## Ir in place of one Ti atom 0.2 Å below the Si/Ti-terminated Ti5Si3(0001) surface
r²SCAN+rVV10 on rescaled rev-vdW-DF2 geometries results
remark: the same calculation in rev-vdW-DF2 missed its lab check on pure metals; the slab may have a lower magnetic state
energy to replace one titanium atom with iridium using the elemental solids as reservoirs: -0.64 eV
energy of segregation from the corresponding site 5.1 Å deep to this site (negative if favorable): -1.10 eV

## single Ti_N substitution 4.3 Å below the (100) surface of TiN, Ti does not stay on-site when relaxed
r²SCAN+rVV10 on rescaled rev-vdW-DF2 geometries results
remark: the same calculation in rev-vdW-DF2 missed its lab check on pure metals; run without spin, though it may be magnetic
E$_f$(Ti_N) with μ_Ti from bulk Ti and μ_N = E(NH$_3$, g) − 3/2 E(H$_2$): 9.32 eV

## Zr in place of one Si atom 3.8 Å below the Co/Si-terminated CoSi2(110) surface
rev-vdW-DF2 results
remark: this method missed its lab check on pure metals
energy to replace one silicon atom with zirconium using the elemental solids as reservoirs: 0.40 eV

## Nb in place of one Pt atom 2.3 Å below the Pt(111) surface
BEEF-vdW on rescaled rev-vdW-DF2 geometries results
remark: the same calculation in rev-vdW-DF2 missed its lab check on pure metals
energy to replace one platinum atom with niobium using the elemental solids as reservoirs: -3.54 eV
energy of segregation from the corresponding site 4.6 Å deep to this site (negative if favorable): -0.27 eV